Calculated properties

Calculations on a neutral Cr-on-Co antisite in Mg2CrCo3S8 [R-3m, #166] (28-atom cell, from the pure elements) with r2SCAN+rVV10 (remark: not the ground state) yield a formation enthalpy of -1.47 eV.

Calculations on a neutral P vacancy in LaMnNP [P4/nmm] (32-atom cell, from the pure elements) with PBEsol yield a formation enthalpy of 5.47 eV.

Calculations on an Al atom occupying a Ga lattice site in Ti3MoGa2 [P4/mmm, #123] (1 in 8) with r2SCAN+SOC yield a D(E) averaged from about 0.4 eV below to about 0.4 eV above E_F of 0.636 states/eV per atom.

Calculations on the (001) face of Ni4ZnO5 [Immm, #71] (14.6 Å film) with PBEsol (remark: not the ground state; doubtful: the cells may be in different spin or electronic states, so their differences needn't come from the stated change) yield a surface energy of 1.20 J m⁻².

Calculations on the (11-20) surface of Cs2NaMnH6 [P-3m1] (12.4 Å film) with r2SCAN yield a CBM depth below vacuum of 1.33 eV.

As measured, undoped Pb3O4 (red lead, P42/mbc) has a band gap of 2.14 eV. Calculations on a Sn atom occupying a Pb lattice site (site 1 of 2) in trilead tetraoxide [Pbam, #55] (1 in 12) with HSE06 yield a computed largest spacing between adjacent energy levels near the Fermi level of 1.995 eV and a computed HOMO-LUMO energy gap ΔE_HL of 1.995 eV.

With WC, we obtain for the neutral Cu interstitial in Ga5AlAs2Sb4 [Pmm2, #25] (24-atom cell, from the pure elements) (remark: doubtful: it includes the strain energy of another functional's geometry) a formation enthalpy of 1.55 eV.

With HSE06, we obtain for the (001) surface of MgIn8 [I4/mmm] (4.9 Å film) (remark: doubtful) a WF of 4.20 eV.